- C15 CaAl2 (space group Fd-3m): r2SCAN average Bader volume of Ca 14.6 Å³, average Bader volume of Al 24.5 Å³